Computed values

According to r2SCAN meta-GGA, MnFePtGa (space group F-43m, cubic) (fixed MnFeNiGa cell) has a calculated band gap of 0.0 eV.
At the MACE-MPA-0 (machine-learned potential) level, Cs2MnCl5Br (space group I4mm, tetragonal) shows an elastic constant C44 of 4.61 GPa, a Poisson's ratio (Hill average) of 0.183, a longitudinal speed of sound in a polycrystal of 2.019 km/s, a transverse speed of sound in a polycrystal of 1.258 km/s and an elastic Debye temperature of 127.5 K.